Computed values

L12 TiNi3 (Pm-3m, #221) by DFT-r2SCAN -> net spin moment 0.00 μB/atom
hexagonal TaTe (P-6m2, #187) by r2SCAN+rVV10 -> net spin moment 0.00 μB/atom
hexagonal Sc5Si3C (P63/mcm, #193) by r2SCAN+rVV10 -> net spin moment 0.00 μB/atom
TiTa2InB4 (Pmmm) by DFT-r2SCAN -> net spin moment 0.00 μB/atom
triclinic WTe3O12 (P-1, #2) by r2SCAN+rVV10 -> net spin moment 0.00 μB/atom
orthorhombic Sr2Cd2SbAsF2 (Pmma, #51) by r2SCAN+rVV10 -> net spin moment 0.00 μB/atom
tetragonal PbHfO4 (I41/a, #88) by DFT-r2SCAN -> net spin moment 0.00 μB/atom
hexagonal W3ReC4 (P-6m2, #187) by DFT-r2SCAN -> net spin moment 0.00 μB/atom
cubic Sc3AlO (Pm-3m, #221) by DFT-r2SCAN -> net spin moment 0.00 μB/atom
orthorhombic TaCoSi (Pnma, #62) by DFT-r2SCAN -> net spin moment 0.00 μB/atom
L12 ThIn3 by DFT-r2SCAN -> net spin moment 0.00 μB/atom
tetragonal Th3GeO4 (P4/mmm, #123) by DFT-r2SCAN -> net spin moment 0.00 μB/atom
orthorhombic ScTaB3 (Cmcm, #63) by DFT-r2SCAN -> net spin moment 0.00 μB/atom
HfTi3O (Pm-3m) by DFT-PBEsol -> net spin moment 0.00 μB/atom
TiTa3 (Immm) by DFT-r2SCAN (remark: the magnetic order is undecided) -> net spin moment 0.00 μB/atom
monoclinic Sr2BeSi2O7 (C2/c, #15) by DFT-r2SCAN -> net spin moment 0.00 μB/atom